First-principles data

Crystal, Space group, Case, Method, Density of states within about 0.4 eV of the Fermi energy [states/eV per atom]
Ta2Nb4CN5, P-6m2, "Sb substituting for N (site 1 of 3), 1 in 20", r²SCAN+D3(BJ), 0.281